Calculated properties

bare (0001)-oriented Ru, band of the bend of CH bonded to two C, Pt and Ru (mixed with the C-C stretch of CH bonded to two C, Pt and Ru; the 5th highest in wavenumber of 8 such; 2 modes per cell) at the reacting site after the step Pt(MeCp)Me3 → C9H15Pt* + H* (Pt(MeCp)Me3 dissociates at a C-H bond of the ring's methyl), lateral cell size 1.0 nm²
functional: r2SCAN+rVV10
remark: the product may have lower forms
proportion of the band due to the named motion: 52 %

hydroxylated α-cristobalite SiO2(101) (single silanols, 4.9 OH/nm²), band of the Ru-O stretch of OH bonded to Ru (mixed with the Ru-O stretch of O bonded to Ru and Si; one mode per cell) at the reacting site after the step O-Ru(C5H5)* + H2O + H2O → O-Ru(OH)* + CpH + H2O (earlier: RuCp2 binds at O-H and loses Cp as CpH), lateral cell size 1.6 nm²
functional: r2SCAN+rVV10
remark: the product may have lower forms; less sure, as it couples to atoms that were held
proportion of the band due to the named motion: 55 %